DFT results

Cs6K3GaSb4 [P63/mmc]; HSE06; calculated direct gap E_g^dir: 1.40 eV; calculated E_g (with SOC): 1.34 eV; calculated SOC-corrected minimum direct gap: 1.34 eV
YBi3 [Pmm2]; r2SCAN+rVV10; hyperbolic window width: 0.00 eV; average imaginary part of the interband relative permittivity (800–2500 nm): 39
CuHoO8W2 [P2/c, No. 13]; r2SCAN; formation enthalpy: -2.48 eV atom⁻¹
B13C2Na [Imma, No. 74]; r2SCAN; EFG tensor eigenvalue V_zz for Na: -0.77 ×10²¹ V/m²; sodium electric field gradient (EFG) asymmetry parameter: 0.44; abs(C_Q) for Na: 1.95 MHz; highest Na NQR frequency: 1.01 MHz; EFG tensor eigenvalue V_zz for C: -1.68 ×10²¹ V/m²; carbon electric field gradient (EFG) asymmetry parameter: 0.24
SrMgAu2Ge [Imm2]; r2SCAN; reflectivity at 450 nm: 48 %; reflectivity at 550 nm: 55 %; reflectivity at 633 nm: 54 %; reflectivity at 650 nm: 54 %
Rh3RuSi4Sr2 [P-4m2, No. 115]; r2SCAN; bulk modulus B_0: 90 GPa
Br5LaPr [P21/m, No. 11]; r2SCAN+rVV10; m_e* (DOS): 2.9 m_0; effective density of states at the conduction band edge at room temperature: 1.2e+20 per cm³; spacing of the two lowest conduction bands in the spin channel of the CBM: 0.01 eV; m_h: 12 m_0; DOS effective mass m*_DOS (holes): 9.6 m_0; effective valence band density of states (300 K): 7.5e+20 per cm³
C19H18O2 [Cc, No. 9]; r2SCAN+rVV10; average electron effective mass: 9.80 m_0
NbPdTi2 [P4/mmm, No. 123]; r2SCAN; electronic density of states at the Fermi level N(E_F): 0.97 per eV per atom
RbRh3S5 [C2/m, No. 12]; HSE06; calculated direct gap E_g^dir: 1.55 eV; calculated E_g (with SOC): 1.16 eV
CaO6V2Y [P21, No. 4]; r2SCAN+U; slope of E_g versus pressure: -11.0 meV/GPa; calculated band-gap deformation potential dE_g/d ln V: 2.06 eV; calculated V(∂E_g^dir/∂V): 2.00 eV; volume dependence of the magnetic moment, ∂ln m/∂ln V: 0.32; bulk modulus: 187 GPa
Au2RhY5 [Pbam, No. 55]; r2SCAN; absorption cross section per unit volume of a small sphere in water from 400 to 700 nm: 23 μm²/μm³; absorption cross section per unit volume of a small sphere in water from 700 to 1350 nm: 6.8 μm²/μm³
Ti4W [P21/m, No. 11]; r2SCAN; magnetic moment: 0.00 μB per atom
BaIrSnZn2 [P4/mmm, No. 123], Ir-193 Mossbauer data; r2SCAN; Ir isomer shift relative to Ir metal: -0.05 mm/s
CaFeLa2Y [P4/mmm, No. 123]; r2SCAN; ρλ product along the least favorable axis: 42.4 ×10⁻¹⁶ Ω m²
(NH4)2HPO4 [P21/c]; r2SCAN+rVV10; m_e* (DOS): 0.51 m_0; effective density of states at the conduction band edge at room temperature: 9.1e+18 per cm³; energy separation to the next conduction band: 1.47 eV; m_h: 25 m_0; DOS effective mass m*_DOS (holes): 19 m_0; effective valence band density of states (300 K): 2.1e+21 per cm³